Simulation summary

Within PBEsol on HSE06 geometries, the Fe-N pair (Fe(Ga)–Nᵢ) in GaN (charge +1, spin 5/2, about C1 symmetry, nucleus: Ga with 4 N at 1.90 to 2.01 Å, 3.47 Å from the atom with the most spin) (remark: a state with opposed spins is lower; not HSE06's ground state; the isotropic part lacks core polarization) is found to have an isotropic hf interaction constant a of ⁶⁹Ga of 30.2 MHz and a ⁶⁹Ga anisotropic hyperfine parameter b (A∥ = a + 2b) of 4.98 MHz.